DFT results

Compound, Symmetry, System, Functional, Remark, Result
In4PAs2Sb, No. 38, -1.6% axial strain in the [010] direction, r²SCAN, -, E_strain 1.800 meV/atom; uniaxial tensile stress (negative in compression) -1.231 GPa
cubic SrHfO3, Pm-3m, +1.6% uniaxial strain along [110], SevenNet-0 (machine-learned potential), -, E_strain 2.534 meV/atom; uniaxial tensile stress (negative in compression) 3.586 GPa
GeSi5N8, Pm, -2% biaxial strain in the (001) plane, r²SCAN, doubtful, E_strain 12.96 meV/atom
Al2PSb, No. 160, -2% axial strain in the [0001] direction, PET-MAD-S 1.6+D3(BJ) (machine-learned potential), -, E_strain 3.532 meV/atom; uniaxial tensile stress (negative in compression) -2.294 GPa
Mg2ZnO3, I4/mmm, -0.75% biaxial strain in the (001) plane, SevenNet-0 (machine-learned potential), -, E_strain 0.909 meV/atom; average of the two in-plane principal stresses (tension taken as positive) -2.007 GPa
PtS2, P-3m1, -0.5% uniaxial strain along [11-20], GFN1-xTB (tight binding), -, E_strain -59.21 meV/atom; uniaxial tensile stress (negative in compression) 7.524 GPa
ZrCl4, No. 13, "uniaxially strained by +2.4% along [100], zero transverse strain", PBE+D3(BJ), -, E_strain 0.418 meV/atom; uniaxial tensile stress (negative in compression) 0.370 GPa
Ca2H3PO6, P-62m, "+3.6% uniaxial strain along [0001], other dimensions held", LDA, -, E_strain 4.802 meV/atom; uniaxial tensile stress (negative in compression) 4.264 GPa
Ti3HfO8, No. 12, +3.6% biaxial strain parallel to (001), GFN1-xTB (tight binding), -, E_strain 18.57 meV/atom; average of the two in-plane principal stresses (tension taken as positive) 8.378 GPa
Sn2CaBaO6, No. 123, "-2.4% biaxial strain in (001), no Poisson relaxation", MACE-MPA-0 (machine-learned potential), -, E_strain 19.24 meV/atom; average of the two in-plane principal stresses (tension taken as positive) -9.798 GPa
orthorhombic Cu3AsS4, -, -0.75% biaxial strain parallel to (001), PBEsol, -, E_strain 1.189 meV/atom; average of the two in-plane principal stresses (tension taken as positive) -1.289 GPa
ZrHfSi2O8, No. 119, +3% axial strain in the [001] direction, PBE, -, E_strain 9.877 meV/atom; uniaxial tensile stress (negative in compression) 9.381 GPa
ZrSiS, No. 129, +0.8% biaxial strain parallel to (110), PBEsol, -, E_strain 1.942 meV/atom; average of the two in-plane principal stresses (tension taken as positive) 2.582 GPa
Mo3WSe2Te6, No. 187, +3.38% [11-20]/[1-100] shear strain, rev-vdW-DF2, -, E_strain 4.645 meV/atom; shear stress σs 1.823 GPa
tetragonal ZrO2, -, "uniaxially strained by +2% along [100], zero transverse strain", PET-OMAD-S (machine-learned potential), -, E_strain 4.801 meV/atom; uniaxial tensile stress (negative in compression) 6.857 GPa
MoWS4, P-6m2, "+2% biaxial strain in the (0001) plane, other dimensions held", GFN1-xTB (tight binding), doubtful: it relaxed to a cell whose proportions differ from the given one's by over 8%, E_strain 9.061 meV/atom; average of the two in-plane principal stresses (tension taken as positive) 4.034 GPa
Hg2MgSeTe2, No. 156, +0.75% [0001]/[11-20] shear strain, r²SCAN, -, E_strain 0.069 meV/atom; shear stress σs 0.089 GPa
PtTiSi, No. 62, "-4.5% biaxial strain in (001), no Poisson relaxation", PET-MAD-S 1.6 (machine-learned potential), -, E_strain 83.44 meV/atom; average of the two in-plane principal stresses (tension taken as positive) -22.48 GPa
LuCsS2O8, No. 12, +0.5% biaxial strain parallel to (100), PBE, -, E_strain -0.019 meV/atom; average of the two in-plane principal stresses (tension taken as positive) 0.261 GPa
Al8P4Sb3As, R3m, -1.5% biaxial strain in the (0001) plane, HSE06, doubtful: it includes the strain energy of another functional's geometry, E_strain 6.560 meV/atom
WZnO4, No. 13, +2% axial strain in the [010] direction, PBE, -, E_strain 1.392 meV/atom; uniaxial tensile stress (negative in compression) 2.030 GPa
Ni2GeSi, P21/m, +1% biaxial strain in the (001) plane, SevenNet-0 (machine-learned potential), -, E_strain 1.034 meV/atom; average of the two in-plane principal stresses (tension taken as positive) 1.272 GPa
tetragonal SnK2Cl6, No. 128, +3% axial strain in the [001] direction, PBE, -, E_strain 0.822 meV/atom; uniaxial tensile stress (negative in compression) 0.349 GPa
Sn5SSe2Te2, No. 44, +3% biaxial strain parallel to (100), PBEsol, -, E_strain 11.87 meV/atom; average of the two in-plane principal stresses (tension taken as positive) 2.178 GPa
argutite (GeO2), -, +2.25% biaxial strain parallel to (110), rigid-ion Morse (force field), -, E_strain 17.69 meV/atom; average of the two in-plane principal stresses (tension taken as positive) 12.86 GPa
AlGa3As4, No. 156, +1.5% axial strain in the [0001] direction, PBEsol, -, E_strain 2.182 meV/atom; uniaxial tensile stress (negative in compression) 2.038 GPa
Sn3GeO8, No. 12, +3% biaxial strain parallel to (010), rigid-ion Morse (force field), -, E_strain 25.64 meV/atom; average of the two in-plane principal stresses (tension taken as positive) 11.46 GPa
BiSbSe3, -, "sheet, +2.25% biaxial strain in its plane", PET-OMAD-S+D3(BJ) (machine-learned potential), -, E_strain 5.811 meV/atom; average in-plane stress (tensile positive) 1.427 N/m
BiBa2SbO6, No. 225, -2% axial strain in the [111] direction, SevenNet-0 (machine-learned potential), -, E_strain 2.577 meV/atom; uniaxial tensile stress (negative in compression) -2.562 GPa
antifluorite Li2O, -, +2.4% biaxial strain parallel to (110), HSE06+D3(BJ), doubtful: it includes the strain energy of another functional's geometry, E_strain 17.91 meV/atom
Mo2S3Se, -, "sheet, +1% biaxial strain in its plane", PET-OMat-S (machine-learned potential), -, E_strain 2.744 meV/atom; average in-plane stress (tensile positive) 1.448 N/m
Cd2SeTe, No. 115, +2% biaxial strain parallel to (001), PET-MAD-S 1.6 (machine-learned potential), -, E_strain 2.581 meV/atom; average of the two in-plane principal stresses (tension taken as positive) 0.659 GPa